Computed values

Calculations on Cs3 F9 Ni2 Tl1 in P-3m1 with r2SCAN+U shifted to the HSE06 gap yield an ordinary-ray index of refraction at a wavelength of 589 nm of 1.84 and a refractive index along the c axis at 589 nm of 1.78.

With r2SCAN, we obtain for BaIr2P2 in C2/c a bare plasma frequency ωpl of 2.32 eV, a Fermi velocity vF (rms) of 4.00 ×10⁵ m/s, a ρ0 × λ of 38.1 ×10⁻¹⁶ Ω m², a smallest principal plasma frequency of 1.89 eV, a largest principal plasma frequency of 2.89 eV and a resistivity–mean free path product along the best axis of 25.0 ×10⁻¹⁶ Ω m².

Calculations on C14H14N2O2S in P-1 with r2SCAN+rVV10 yield a CBM effective mass of 2.40 m₀.

Calculations on Ag3 In4 Sr2 Zn1 in P-4m2 with r2SCAN yield a Sr 4d partial density of states at the Fermi level per eV per Sr atom of 0.55, an Ag 4d partial density of states at the Fermi level per eV per Ag atom of 0.058, a Zn 3d partial density of states at the Fermi level per eV per Zn atom of 0.011, an In 5s partial density of states at the Fermi level per eV per In atom of 0.053 and an In 5p partial density of states at the Fermi level per eV per In atom of 0.63.